Formula; Symmetry; Case; Method; Lattice constant a [Å]; b [Å]; Cell length c [Å]; Volumetric mass density [g/cc]; Mean nearest-neighbour distance [Å]; Distance from tin to the closest atom in its first coordination shell [Å]
monoclinic ordered SnS₀.₂₅Se₀.₇₅; C2/m; ε_[001] = -0.8%, uniaxial; r²SCAN; 14.02; 4.230; 7.246; 5.832; 2.952; 2.929